Calculated properties

| Crystal | System | Theory | Remark | Result |
|---|---|---|---|---|
| dried amorphous SiO2, with strained, exposed Si and 1.4 free OH per nm² | reaction O-H* + Si2Cl6 → O-Si(SiCl3)Cl2* + HCl (first ligand exchange; SiCl3 = trichlorosilyl), 1.45 nm² cell | HSE06-D3(BJ)//r²SCAN+rVV10 | not checked against measurements; includes a rearrangement after desorption; one patch of a glass that a learned potential made | desorption energy E_des of the gaseous product -0.28 eV |
| β-Si3N4(0001) with 6.0 F and 6.0 NH per nm² | etch step (*N)SiF3 + COF2(g) → *N(COF) + SiF4(g) (COF2 breaking the last Si-N back bond; once the site has reacted with 2 HF), 1.50 nm² cell | HSE06-D3(BJ)//r²SCAN+rVV10 with a CCSD(T) cluster correction | not checked against measurements; a better way to the gas may need less | desorption energy of the gas-phase product 0.32 eV |